Formula & Method & Relative energy vs. the P4mm polymorph [meV/atom] \\
\hline
cubic O$_3$SrTi & rigid-ion Morse (force field) & 0.00 \\